DFT results

When an antiparallel bilayer of CdI2-type ZnBr2 on GaSe midway between AbbA BaC and AbbA CbA stacking (sites lettered from the bottom, anions in capitals, strained to a common lattice) is calculated with rev-vdW-DF2 (remark: not checked against measurements), the potential step (top vacuum minus bottom vacuum) is 66.1 mV.

We ran rev-vdW-DF2 on a ZrSSe (S-Zr-Se from the bottom) on GaSe bilayer with the GaSe layer on AbbA and the ZrSSe layer on AcB sites (sites labeled bottom to top, uppercase for anions and lowercase for cations, strained to the same lattice parameter) (remark: not checked against measurements) and found that its potential step (top vacuum minus bottom vacuum) is -203.3 mV.

We ran HSE06-D3(BJ) on r2SCAN+rVV10 geometries on 6-layer WSe$_{2}$ in AbA BcB CaC BcB AbA BcB stacking (anion positions in capital letters, lowest atomic plane first) (remark: not checked against measurements) and found that its potential step (top vacuum minus bottom vacuum) is -46.2 mV and its perpendicular 2D polarization P$_{⊥}$ (positive from bottom to top) is -0.409 pC/m.

When AbA BcB-stacked Janus bilayer MoSSe (Se-Mo-S/S-Mo-Se) (biaxial strain of -2%, stacking sequence read from the bottom up, capital letters denote anions) is calculated with HSE06-D3(BJ) on r2SCAN+rVV10 geometries (remark: not checked against measurements), the potential step (top vacuum minus bottom vacuum) is -55.3 mV.

When a bilayer of GaSe-type GaInS2 (S-Ga-In-S from the bottom) on GaSe in AbbA BccB stacking (sites labeled bottom to top, uppercase for anions and lowercase for cations, strained to the same lattice parameter) is calculated with HSE06-D3(BJ) on r2SCAN+rVV10 geometries (remark: not checked against measurements), the potential step (top vacuum minus bottom vacuum) is -414.8 mV.

When an antiparallel bilayer of MgBr2 on GaSe midway between AbbA BaC and AbbA CbA stacking (sites labeled bottom to top, uppercase for anions and lowercase for cations, strained to the same lattice parameter) is calculated with HSE06-D3(BJ) on r2SCAN+rVV10 geometries (remark: not checked against measurements), the potential step (top vacuum minus bottom vacuum) is 78.4 mV.

We ran rev-vdW-DF2 on a bilayer of GaSe-type Ga2SeTe (Se-Ga-Ga-Te from the bottom) on ZrSe2 in AbC CaaC stacking (sites labeled bottom to top, uppercase for anions and lowercase for cations, strained to the same lattice parameter) (remark: not checked against measurements; rough, as the gap is nearly or fully closed) and found that its potential step (top vacuum minus bottom vacuum) is 493.0 mV.

When a bilayer of MoSiGeN4 (N-Ge-N-Mo-N-Si-N from the bottom) on WSi2N4 in AbBcBbA CaAbAaC stacking (sites labeled bottom to top, uppercase for anions and lowercase for cations, strained to the same lattice parameter) is calculated with HSE06-D3(BJ) on r2SCAN+rVV10 geometries (remark: not checked against measurements), the potential step (top vacuum minus bottom vacuum) is 498.6 mV.

When a bilayer of H-WSeTe (Se-W-Te from the bottom) on H-WSeTe (Te-W-Se from the bottom) in AbA BcB stacking (anion positions in capital letters, lowest atomic plane first) is calculated with HSE06-D3(BJ) on r2SCAN+rVV10 geometries (remark: not checked against measurements), the potential step (top vacuum minus bottom vacuum) is -61.7 mV.

We ran HSE06-D3(BJ) on r2SCAN+rVV10 geometries on a bilayer of SnSSe (Se-Sn-S from the bottom) on GaSe in AbbA CbA stacking (sites lettered from the bottom, anions in capitals, strained to a common lattice) (remark: not checked against measurements) and found that its potential step (top vacuum minus bottom vacuum) is -335.5 mV.

We ran rev-vdW-DF2 on a bilayer of BiTeI (Te-Bi-I from the bottom) in AbC AbC stacking (anion positions in capital letters, lowest atomic plane first) (remark: not checked against measurements) and found that its potential step (top vacuum minus bottom vacuum) is -802.7 mV, its wavenumber of the rigid-layer shear mode is 12.7 1/cm and its rigid-layer breathing mode frequency is 21.0 1/cm.

We ran HSE06-D3(BJ) on r2SCAN+rVV10 geometries on a bilayer of ZrSSe (S-Zr-Se from the bottom) in AbC BaC stacking (anion positions in capital letters, lowest atomic plane first) (remark: not checked against measurements) and found that its potential step (top vacuum minus bottom vacuum) is -142.2 mV.

When a bilayer of GaSe-type Ga2SSe (Se-Ga-Ga-S from the bottom) on PtSe2 midway between AbC AccA and AbC BaaB stacking (sites labeled bottom to top, uppercase for anions and lowercase for cations, strained to the same lattice parameter) is calculated with rev-vdW-DF2 (remark: not checked against measurements), the potential step (top vacuum minus bottom vacuum) is -95.2 mV.

We ran optB86b-vdW on H-MoSTe stacked AbA BcB on a MoSe$_{2}$ layer, its Te side down and S side up (Te-Mo-S) (sites labeled bottom to top, uppercase for anions and lowercase for cations, strained to the same lattice parameter) (remark: not checked against measurements) and found that its potential step (top vacuum minus bottom vacuum) is -1349.8 mV, its wavenumber of the rigid-layer shear mode is 15.5 1/cm and its rigid-layer breathing mode frequency is 28.4 1/cm.

We ran rev-vdW-DF2 on a bilayer of SnSSe (Se-Sn-S from the bottom) on HfSe2 in AbC AbC stacking (sites lettered from the bottom, anions in capitals, strained to a common lattice) (remark: not checked against measurements) and found that its potential step (top vacuum minus bottom vacuum) is -367.7 mV, its wavenumber of the rigid-layer shear mode is 15.5 1/cm and its rigid-layer breathing mode frequency is 29.3 1/cm.

We ran optB86b-vdW on a bilayer of PtSSe (S-Pt-Se from the bottom) in AbC BcA stacking (sites lettered from the bottom, anions in capitals) (remark: not checked against measurements) and found that its potential step (top vacuum minus bottom vacuum) is 1220.1 mV, its wavenumber of the rigid-layer shear mode is 12.7 1/cm and its rigid-layer breathing mode frequency is 28.3 1/cm.